Computed values

r2SCAN+rVV10 run on HfB12 (111) on CaMg2N2 (0001) finished: shortest distance across = 1.33 Å, interface dipole = 3.26 eV
r2SCAN+rVV10 run on Lu (0001) on Gd2O3 (110) finished: shortest distance across = 2.07 Å, interface dipole = 2.36 eV
r2SCAN+rVV10 run on IrSi (010) on ZnGeAs2 (101) finished: shortest distance across = 2.39 Å, interface dipole = 0.38 eV
r2SCAN+rVV10 run on TiN (100) on InGaSb2 (001) [zincblende (100)] finished: shortest distance across = 2.43 Å, interface dipole = -1.22 eV
r2SCAN+rVV10 run on RuAl (110) on Sr3Ti2O7 (001) finished: shortest distance across = 1.85 Å, interface dipole = 2.87 eV
r2SCAN+rVV10 run on Pm-3m SrTl(110) on Pnma CaSc2O4(001) finished: shortest distance across = 2.54 Å, interface dipole = 0.43 eV
r2SCAN+rVV10 run on NbIr (101) on AlGaN2 (100) [wurtzite (11-20)] finished: shortest distance across = 1.99 Å, interface dipole = -0.13 eV
r2SCAN+rVV10 run on Nb2C (011) on ScF3 (100) finished: shortest distance across = 2.20 Å, interface dipole = -1.09 eV